PW91 predicts that NbV [No. 65] has a density of states N(E) averaged over approximately EF ± 0.2 eV of 1.606 states/eV per atom and an average electron speed at the Fermi level of 3.982 10⁵ m/s.
WC gives a (001) slab of rock-salt tin arsenide (14.3 Å thick) (remark: doubtful) a density of states N(E) averaged over approximately EF ± 0.2 eV of 0.406 states/eV per atom.
PBE+D3(BJ) gives Sb2SSeTe [No. 160] a C13 of 24.46 GPa, a C33 of 44.61 GPa, a C44 of 32.31 GPa and a νH of 0.238.
DFT-PBE gives Pb replacing Al (next to 1 Co) in CoAg3Al6 [No. 156] (on 1 of 18 sublattice sites) a substitutional energy of 1.4 eV.